Computed values

| compound | symmetry | method | resistivity × MFP, worst axis [×10⁻¹⁶ Ω m²] |
|---|---|---|---|
| tetragonal PdMo<sub>2</sub>Ti<sub>3</sub> | P4/mmm, No. 123 | r²SCAN | 14.2 |